DFT results

Task: estimate the PET-MAD-S 1.6 (machine-learned potential) result for tetragonal NaAlSi (No. 129) (+0.75% uniaxial strain along [001]).
Answer: lowest zone-center optical phonon frequency (negative if imaginary) 128.5 cm⁻¹

Task: estimate the r2SCAN result for monoclinic ordered Sc0.75Ga0.25N (No. 12).
Answer: hole effective mass (harmonic mean over directions) 0.489 m₀

Task: estimate the PBEsol result for YIn2AlN4 (I-4m2).
Answer: calculated energy band gap 0.00 eV

Task: estimate the PBE result for MgTa2O6 (P42/mnm) (+1.6% uniaxial strain along [001]) (remark: doubtful: the k-points may have missed a band edge, or a crossing of bands).
Answer: electron effective mass m* 1.38 m₀

Task: estimate the PBE result for monoclinic CoNiSi4 (No. 12) (-4.5% biaxial strain in the (010) plane).
Answer: a-axis lattice constant 12.05 Å, unit cell dimension b 3.937 Å, cell parameter along the c axis 6.299 Å, mass per unit volume 5.192 g/cm3, ⟨dNN⟩ 2.243 Å and minimum first-shell distance around Si 2.225 Å

Task: estimate the r2SCAN result for a two-dimensional (2D) nanosheet of SnSSe (on the lattice of TiSSe).
Answer: calculated energy band gap 0.46 eV

Q: What does PET-OMAD-S (machine-learned potential) give for tetragonal TiHfCN (No. 123) (+0.8% uniaxial strain along [001])?
A: The mean atomic volume is 10.9 Å³/atom.

Task: estimate the PBEsol result for trigonal In5BN6 (No. 157).
Answer: mean atomic volume 13.4 Å³/atom

Q: What does HSE06 give for arsenopyrite (FeAsS)?
A: The calculated energy band gap is 1.41 eV.
Experimentally, it has a band gap of 0.78 eV.

Task: estimate the PBEsol result for a two-dimensional (2D) nanosheet of SnO.
Answer: ionization energy 5.54 eV

Task: estimate the PBEsol result for KW2O4 (Fd-3m) (at 3 GPa).
Answer: mean atomic volume 13.6 Å³/atom

Q: What does B3LYP give for trigonal Ga2AlP3 (No. 156)?
A: The calculated energy band gap is 2.97 eV.

Task: estimate the PBEsol result for monoclinic ordered Sn0.25Ge0.75 (No. 12) (remark: doubtful).
Answer: electronic density of states near the Fermi level (within about 0.2 eV) 0.058 states/eV per atom

Task: estimate the PBE result for Nb4AsP3 (Cm) (+1% biaxial strain in the (001) plane) (remark: doubtful).
Answer: electronic density of states near the Fermi level (within about 0.2 eV) 0.159 states/eV per atom

Q: What does PBEsol give for tetragonal ThIr2Si2 (No. 129) (+3% biaxial strain in the (001) plane, other dimensions held)?
A: The electronic density of states near the Fermi level (within about 0.2 eV) is 0.531 states/eV per atom, the elastic strain energy is 40.54 meV/atom and the mean in-plane normal stress in the tension-positive convention is 11.77 GPa.

Task: estimate the PBEsol result for YbSnWO6 (P4mm) (at 9 GPa) (remark: doubtful).
Answer: electronic density of states near the Fermi level (within about 0.2 eV) 0.038 states/eV per atom